First-principles data

| Crystal | Space group | Case | Functional | Remark | Result |
|---|---|---|---|---|---|
| the reaction SiFI* → SiF* + I* on Co/Si-terminated CoSi(100) | - | - | r2SCAN+rVV10//rev-vdW-DF2 | not checked against measurements; the slab's lower magnetic state isn't used | ΔEr (each adsorbed species calculated separately) 0.19 eV |
| Al3Sc | - | densely packed, square-faceted A step on the (111) facet, L12 structure, unreconstructed, one layer high, from the vicinal (112) surface with terraces 6.7 Å wide, lowest-energy edge termination in PBEsol at midway chemical potentials, whose least coordinated atom is Sc with 7 neighbours, with 0.33 more Sc atoms per period than the crystal and its terraces would have, mean over the Al atoms with 9 neighbours within 3.46 Å | GGA-PBEsol | - | outward displacement from the bulk position normal to the vicinal surface 0.12 Å; mean bond-length relaxation (d − d_bulk)/d_bulk 0.2 % |
| conversion of H2O2 and SiH(OH)2(GeH3) to H2O and Si(OH)3(GeH3) in an aqueous medium | - | undissociated molecules at 1 mol/L in pure water, no explicit solvent | PBE0-D3(BJ)/SMD//B3LYP-D4 | checked against only a few measurements | ΔrG(25 °C) -441.3 kJ/mol |
| zincblende GaSb | F-43m, #216 | P-on-Ga substitution (P(Ga)), neutral, 1e20 defects/cm³ | PBEsol (partly with r2SCAN force constants) + T-matrix and Boltzmann transport | the same calculation in r2SCAN missed its lab check; rough, as its electronic state depends on the k-points; the host's gap nearly or wholly closes in this functional; the force constants are rough | mean phonon scattering rate at 0.5 THz due solely to defect-induced IFC changes 1.1 ns⁻¹; mean phonon scattering rate at 1 THz due solely to defect-induced IFC changes 83 ns⁻¹; mean phonon scattering rate at 1.5 THz due solely to defect-induced IFC changes 56 ns⁻¹; mean phonon scattering rate at 2 THz due solely to defect-induced IFC changes 36 ns⁻¹; mean phonon scattering rate at 3 THz due solely to defect-induced IFC changes 14 ns⁻¹ |
| CH3CH2NHCH3 adsorbate on the Ni/Si-terminated NiSi(111) facet | - | - | detailed balance with unit sticking on rev-vdW-DF2 | this method missed its lab check on binding energies | desorption rate constant at 200 °C, log10(k/s⁻¹) 1.6; desorption rate constant at 300 °C, log10(k/s⁻¹) 4.2; desorption rate constant at 400 °C, log10(k/s⁻¹) 6.1 |
| CdTe | F-43m, #216 | interstitial chlorine at the 30° Shockley partial with an cadmium core, Burgers vector 1/6⟨112⟩, line along ⟨110⟩, glide plane (111), core structure: glide set, unreconstructed, one defect per 18.5 Å of line | dielectric-dependent r2SCAN hybrid on r2SCAN geometries | the same calculation in r2SCAN missed its lab check in Si; includes the potential of a charged line, which depends on the cell | dislocation binding energy of the defect with charge -1, positive if attractive 1.47 eV |
| clean molybdenum (110) versus OH-terminated amorphous SiO2 (4.1 OH/nm²) | - | initial uptake of MoOF4 with no inhibitor, precursor at 10 Pa | transition-state theory on rev-vdW-DF2//r2SCAN+rVV10 (no better than guessing on published processes) | this method missed its lab check on sticking probabilities; first steps on ideal surfaces, not a film's selectivity; one patch of a glass that a learned potential made; the slab has a lower form; this approach missed its lab check on selectivity; uptake on Mo(110) may be too high | log10 of the uptake selectivity for Mo(110) over SiO2 (ratio of rates) at 250 °C 0.7; log10 of the uptake selectivity for Mo(110) over SiO2 (ratio of rates) at 400 °C 1.5; log10 of the uptake selectivity for Mo(110) over SiO2 (ratio of rates) at 550 °C 2.1 |
| second transition state in the aqueous cleavage of the Si-O bond of Si(OSiH3)2(CH3)-OSiH3 (a cluster model of a low-k organosilicate) by H2PO4⁻ | - | 3 further explicit waters, etchant at 1 mol/L, associative path; at this point: Si-O breaks and H transfer | ωB97M-V/SMD//B3LYP-D4 | - | Wiberg bond order between the central Si and the leaving O 0.28; net atomic charge of the silicon centre from intrinsic atomic orbitals 1.77 e; IAO charge on the leaving O -0.98 e |
| amorphous In-Ga-Zn oxide (In:Ga:Zn = 1:3:2) | - | O atom (bonded to 1 In, 1 Ga and 1 Zn; 2.95 Å from the defect) at an O vacancy (charge 0; the missing O was bonded to 2 In and 1 Ga; nearest metals In at 1.6 Å, Ga at 1.9 Å, In at 2.0 Å, Ga at 3.2 Å and Ga at 3.2 Å) | HSE06 on r2SCAN geometries | such values missed their lab check; a learned potential made the glass | C_Q(¹⁷O) 4.74 MHz |
| electron-impact dissociative attachment of SiF2ClI gas forming SiFClI and F⁻ | - | - | CCSD(T)//ωB97X-D3(BJ) | not checked against measurements | thermodynamic energy threshold E_thr at 0 K 3.32 eV |
| CH3C(CH2)CC(CH2)CH3(ads) → CH3C(CH)CC(CH2)CH3(ads) + H(ads) on the Ru(10-11) surface | - | - | optB88-vdW//rev-vdW-DF2 | not checked against measurements | ΔEr (each adsorbed species calculated separately) -0.36 eV |
| gas-phase ion-pair formation e⁻ + AlMe2(OH) → AlMe(OH)⁺ + CH3⁻ + e⁻ | - | - | PBE0-D3(BJ)//ωB97X-D3(BJ) | not checked against measurements | thermodynamic energy threshold E_thr at 0 K 10.12 eV |
| SiMe3F adsorbed on Ir(111), with a quarter layer of O in fcc hollows (2×2) | - | coverage 0.98 per nm², intact | vdW-DF2 | not checked against measurements | adsorption energy (negative if bound) -0.50 eV |
| bare Mo(110) slab | - | Cl atom (in Cl3MoO; bonded to Mo, and to 2 Mo of the surface; one of 2 alike) of the adsorbed product of the step MoOCl4 → MoOCl3* + Cl*, coverage 0.89 per nm² | RPBE ΔSCF on r2SCAN+rVV10 geometries | its lab check passed, but had no case like this; the product may have lower forms | Cl 2p3/2 core-level binding energy relative to EF (calibrated against one experimental peak) 199.20 eV |
| Se adatom on free-standing monolayer GeSe (puckered) | - | - | HSE | - | stable defect charge q (EF = midgap) 0.00 e; maximum stable defect charge q_max 0.00 e; stable charge state, min. -2 e |
| CH3NCH(ads) → CH3NC(ads) + H(ads) on the Rh(111) surface | - | - | r2SCAN+rVV10//rev-vdW-DF2 | not checked against measurements; the slab's lower magnetic state isn't used | ΔEr (each adsorbed species calculated separately) 0.04 eV |
| CH2NH(ads) → CH2(ads) + NH(ads) on mixed-terminated (Al/Rh) RhAl(110) | - | - | RPBE//rev-vdW-DF2 | - | activation energy from the adsorbed reactant 1.06 eV; TS energy vs. gas-phase reactant 0.52 eV |
| gaseous CBr2I2 | - | name: dibromodiiodomethane | r2SCAN-D4//ωB97X-D3(BJ) | not checked against measurements | IP_ad (cation rearranges during geometry optimization) 8.89 eV; EA (vertical) 1.56 eV; EA (adiabatic) 2.26 eV; E(neutral) − E(anion) at the anion's equilibrium geometry 2.80 eV |
| As2Se3 | C2/m, #12 | B-on-As substitution (B(As)), on the 4i site with 6 Se neighbours at a mean 2.69 Å, in the growth that favours it most, with chemical potentials relative to the elements of -0.44 eV for B and -0.26 eV for As | r2SCAN+rVV10 with HSE06 band edges | not checked against measurements | formation energy at the VBM for charge state 0 0.79 eV; formation energy at the VBM for charge state -1 2.10 eV; formation energy at the VBM for charge state -2 2.42 eV; formation energy ΔEf with the Fermi level at the center of the bandgap 0.79 eV |
| CH2CO(ads) → CH2C(ads) + O(ads) on the W(110) surface | - | - | harmonic transition-state theory on rev-vdW-DF2 | this method missed its lab check on barriers | log10 of the forward rate constant in s⁻¹ at 200 °C 10.2; log10 of the forward rate constant in s⁻¹ at 300 °C 10.8; log10 of the forward rate constant in s⁻¹ at 400 °C 11.3; lg(k_rev/s⁻¹) at 300 °C, site-normalised, unit coverages -4.3; base-10 logarithm of the reactive sticking coefficient at 300 °C 0.0 |
| loss of F⁻ from gaseous GeFBr⁻ to give GeBr | - | - | ωB97M-V//ωB97X-D3(BJ) | not checked against measurements | dissociation energy at 0 K 3.25 eV |
| Si(001)-(2×1) with no spectator adsorbates around the reaction site | - | reaction CH2* → CH* + H* (decomposition of an adsorbed fragment; the group's H moves to a surface Si atom that is bonded to its site) bridging neighbouring atoms of two dimers in one row (Si and Si), 2.36 nm² cell | r2SCAN+rVV10 | a state with two lone dangling bonds may have a lower, spin-polarized form | ΔZPE of reaction -0.10 eV |
| BN* → B* + N* on the Si-terminated (011) facet of RhSi (MnP structure type, axes b < a < c) | - | - | harmonic transition-state theory on rev-vdW-DF2 | this method missed its lab check on barriers | log10 of the forward rate constant in s⁻¹ at 200 °C -16.4; log10 of the forward rate constant in s⁻¹ at 300 °C -11.3; log10 of the forward rate constant in s⁻¹ at 400 °C -7.7; lg(k_rev/s⁻¹) at 300 °C, site-normalised, unit coverages 7.0 |
| gas-phase dissociation Rh(NH2)(chd)⁺ → Rh(chd)⁺ + NH2 | - | chd: 1,3-cyclohexadiene | ωB97M-V//ωB97X-D3(BJ) | not checked against measurements | dissociation energy at 0 K 2.18 eV |